We ran rev-vdW-DF2 on an ordered monolayer of the thiol C11H24OS (R-SH → RS* + ½ H2, R = 11-hydroxyundecyl) on adsorbate-free W(110) surface (molecules packed at 3.54 per nm², 1 to a cell) (remark: this kind of calculation missed its lab check; such tilts were far too large) and found that its chain tilt angle from the surface normal is 51 °. We ran rev-vdW-DF2 on an ordered monolayer of the thiol C11H24OS (R-SH → RS* + ½ H2, R = 11-hydroxyundecyl) on adsorbate-free Ru(0001) surface (molecules packed at 5.29 per nm², 1 to a cell) (remark: this kind of calculation missed its lab check; such tilts were far too large) and found that its chain tilt angle from the surface normal is 3 °. When an ordered monolayer of the carboxylic acid C9H18O2 (R-COOH → RCOO* + ½ H2, R = octyl) on adsorbate-free Cu(111) surface (molecules packed at 3.64 per nm², 1 to a cell) is calculated with rev-vdW-DF2 (remark: this kind of calculation missed its lab check; such tilts were far too large), the chain tilt angle from the surface normal is 50 °. We ran rev-vdW-DF2 on an ordered monolayer of the amine C4H11N (R-NH2 → RNH2*, R = butyl) on (001) face of bare monoclinic WO₃ (molecules packed at 1.84 per nm², 1 to a cell) (remark: this kind of calculation missed its lab check; such tilts were far too large) and found that its chain tilt angle from the surface normal is 66 °. We ran rev-vdW-DF2 on an ordered monolayer of the carboxylic acid C19H38O2 (R-COOH → RCOO* + H*, R = octadecyl, H* on a surface anion) on (-111) face of bare monoclinic HfO₂ (molecules packed at 2.29 per nm², 1 to a cell) (remark: this kind of calculation missed its lab check; such tilts were far too large) and found that its chain tilt angle from the surface normal is 67 °. We ran rev-vdW-DF2 on an ordered monolayer of the phosphonic acid C18H39O3P (R-PO(OH)2 → RPO3* + H2, R = octadecyl) on adsorbate-free Mo(110) surface (molecules packed at 4.77 per nm², 1 to a cell) (remark: this kind of calculation missed its lab check; such tilts were far too large) and found that its chain tilt angle from the surface normal is 34 °. When an ordered monolayer of the phosphonic acid C12H27O3P (R-PO(OH)2 → RPO3H* + H*, R = dodecyl, H* on a surface anion) on clean anatase TiO₂(101) surface (molecules packed at 2.58 per nm², 1 to a cell) is calculated with rev-vdW-DF2 (remark: this kind of calculation missed its lab check; such tilts were far too large), the chain tilt angle from the surface normal is 64 °. When an ordered monolayer of the sulfonic acid C18H38O3S (R-SO3H → RSO3* + H*, R = octadecyl, H* on a surface anion) on pristine (0001) face of the α polymorph of Al₂O₃ (molecules packed at 5.11 per nm², 1 to a cell) is calculated with rev-vdW-DF2 (remark: this kind of calculation missed its lab check; such tilts were far too large), the chain tilt angle from the surface normal is 26 °. We ran rev-vdW-DF2 on an ordered monolayer of the thiol C12H10S (R-SH → RS* + ½ H2, R = biphenyl-4-yl) on adsorbate-free Ag(111) surface (molecules packed at 3.47 per nm², 1 to a cell) (remark: this kind of calculation missed its lab check; without the metal adatoms that real thiolates bind; such tilts were far too large) and found that its chain tilt angle from the surface normal is 45 °. When an ordered monolayer of the phosphonic acid C6H7O3P (R-PO(OH)2 → RPO3* + H2, R = phenyl) on adsorbate-free TiN(100) (molecules packed at 3.74 per nm², 1 to a cell) is calculated with rev-vdW-DF2 (remark: this kind of calculation missed its lab check; such tilts were far too large), the chain tilt angle from the surface normal is 1 °.